| Crystal | Space group | Theory | Result |
|---|---|---|---|
| spinel Y2CdS4 | Fd-3m, no. 227 | DFT-HSE06 | volume 25.4 Å³ per atom |
| LaMg4Zn2 | Cmmm, no. 65 | r²SCAN, for the best-conducting or the mean polarisation | energy of the lowest plasmon for the best-conducting or the mean polarisation 11.50 eV |
| Mg2CdSe3(010) | Cc, no. 9 | DFT-r2SCAN | ionization energy 6.44 eV |
| Ba2In3Bi4 | Cmce | r²SCAN+rVV10 | highest vibration at Γ, without the longitudinal shift 139 cm⁻¹; lowest optical vibration 19 cm⁻¹; frequency of Ba in step with its own copies 69.4 cm⁻¹ |